{"formula": "orthorhombic ordered Mg0.5Zn0.5La2O4", "sg": "Cmmm, no. 65", "xc": "PBE+D3+U", "remark": "doubtful: it includes the strain energy of another functional's geometry", "mixing energy relative to MgLa2O4 and ZnLa2O4 in the I4/mmm structure [meV per atom]": 0.365}